{"compound": "AsSn₂Te", "space_group": "#164", "system": "neutral Sn monovacancy (VSn) (next to 6 Te), 36-atom supercell, referenced to the pure elements", "method": "HSE", "remark": "doubtful: it includes the strain energy of another functional's geometry", "formation enthalpy [eV]": 0.4}
{"compound": "ordered Sn₀.₅Ge₀.₂₅Si₀.₂₅", "space_group": "#6", "system": "neutral Ge antisite on the Si site (GeSi) (next to 1 Ge and 3 Sn), 24-atom supercell, referenced to the pure elements", "method": "HSE", "remark": "doubtful: it includes the strain energy of another functional's geometry", "formation enthalpy [eV]": -0.2}
{"compound": "SiGe", "space_group": "R3m", "system": "neutral Si-on-Ge antisite (site 4 of 8), 48-atom cell, Si-rich", "method": "HSE", "remark": "doubtful: it includes the strain energy of another functional's geometry", "formation enthalpy [eV]": 0.0}
{"compound": "MgPt₆Ti", "space_group": "#123", "system": "neutral Mg monovacancy (VMg), 32-atom supercell, referenced to the pure elements", "method": "OFR2", "remark": "doubtful: it includes the strain energy of another functional's geometry", "formation enthalpy [eV]": 3.4}
{"compound": "ordered Cd₀.₆₂₅Zn₀.₃₇₅S", "space_group": "#156", "system": "neutral Cd monovacancy (VCd) (site 4 of 5), 48-atom supercell, referenced to the pure elements", "method": "r²SCAN", "formation enthalpy [eV]": 4.4}
{"compound": "N₂RaTh", "space_group": "#194", "system": "neutral Ra monovacancy (VRa), 32-atom supercell, referenced to the pure elements", "method": "GGA-PBEsol", "remark": "doubtful", "formation enthalpy [eV]": 3.0}
{"compound": "AlCoPtTi", "space_group": "#119", "system": "neutral Pt monovacancy (VPt), 32-atom supercell, referenced to the pure elements", "method": "vdW-DF3-opt1", "remark": "doubtful: it includes the strain energy of another functional's geometry", "formation enthalpy [eV]": 2.7}
{"compound": "B₂CaLaNi₆Pt₂", "space_group": "#191", "system": "neutral La antisite on the Pt site (LaPt), 36-atom supercell, referenced to the pure elements", "method": "PET-OMat-S (machine-learned potential)", "formation enthalpy [eV]": 0.7}
{"compound": "CrMo₃", "space_group": "#223", "system": "neutral Cr monovacancy (VCr), 32-atom cell, Mo-rich growth conditions", "method": "r²SCAN-L", "remark": "doubtful: it includes the strain energy of another functional's geometry", "formation enthalpy [eV]": 3.1}
{"compound": "Mg₂Ni₃Sc₃", "space_group": "#193", "system": "neutral Sc antisite on the Mg site (ScMg), 32-atom supercell, referenced to the pure elements", "method": "r²SCAN+rVV10", "formation enthalpy [eV]": -0.2}
{"compound": "Al₂AsGa₄P₅", "space_group": "#156", "system": "neutral Ga monovacancy (VGa) (site 2 of 4), 36-atom supercell, referenced to the pure elements", "method": "optPBE-vdW", "formation enthalpy [eV]": 4.1}
{"compound": "Cu₅In₂Ti", "space_group": "#123", "system": "neutral Cu monovacancy (VCu) (8-fold site), 32-atom supercell, referenced to the pure elements", "method": "r²SCAN", "formation enthalpy [eV]": 0.4}
{"compound": "BaHfO₆Sc₂", "space_group": "#26", "system": "neutral Sc antisite on the Ba site (ScBa), 40-atom supercell, referenced to the pure elements", "method": "PET-OMat-S (machine-learned potential)", "formation enthalpy [eV]": -1.1}
{"compound": "CHf₃N₃Zr", "space_group": "#221", "system": "neutral interstitial O atom (Oᵢ), 32-atom supercell, referenced to the pure elements", "method": "MS2", "remark": "doubtful: it includes the strain energy of another functional's geometry", "formation enthalpy [eV]": -0.3}
{"compound": "Ti6PdBi", "space_group": "Pm-3", "system": "neutral Pd vacancy, 32-atom cell, from the pure elements", "method": "GGA-PBEsol", "formation enthalpy [eV]": 4.6}
{"compound": "FeNi₂Pt", "space_group": "#139", "system": "neutral Fe antisite on the Ni site (FeNi), 32-atom supercell, referenced to the pure elements", "method": "r²SCAN", "formation enthalpy [eV]": -0.1}
{"compound": "LaNb₂Ni₉", "space_group": "#12", "system": "neutral Nb monovacancy (VNb), 36-atom supercell, referenced to the pure elements", "method": "vdW-DF", "remark": "doubtful: it includes the strain energy of another functional's geometry", "formation enthalpy [eV]": 1.5}
{"compound": "RuAl6Si2", "space_group": "P31m", "system": "neutral Si vacancy, 27-atom cell, from the pure elements", "method": "HSE", "remark": "doubtful: it includes the strain energy of another functional's geometry", "formation enthalpy [eV]": 1.5}
{"compound": "CGe₂Si₉", "space_group": "#8", "system": "neutral Si monovacancy (VSi) (site 5 of 5), 36-atom supercell, referenced to the pure elements", "method": "r²SCAN", "formation enthalpy [eV]": 2.6}
{"compound": "ordered Sn₀.₁₈₇₅Si₀.₈₁₂₅", "space_group": "#8", "system": "neutral interstitial Li atom (Liᵢ), 32-atom cell, Si-rich growth conditions", "method": "r²SCAN", "formation enthalpy [eV]": 0.3}
{"compound": "Si5C3", "space_group": "P3m1", "system": "neutral C-on-Si antisite (site 5 of 5), 32-atom cell, Si-rich", "method": "r²SCAN", "remark": "doubtful", "formation enthalpy [eV]": 3.8}
{"compound": "MoPd2Ge3", "space_group": "Pmc21", "system": "neutral Mo-on-Pd antisite (5-fold site), 24-atom cell, from the pure elements", "method": "r²SCAN", "formation enthalpy [eV]": 2.2}
{"compound": "Nb₂PtSi₂", "space_group": "#127", "system": "neutral Si antisite on the Pt site (SiPt), 30-atom supercell, referenced to the pure elements", "method": "r²SCAN", "formation enthalpy [eV]": 2.3}
{"compound": "Pt4PdS8", "space_group": "R-3m", "system": "neutral Pt vacancy (site 2 of 2), 26-atom cell, from the pure elements", "method": "r²SCAN-L", "remark": "doubtful: it includes the strain energy of another functional's geometry", "formation enthalpy [eV]": 1.5}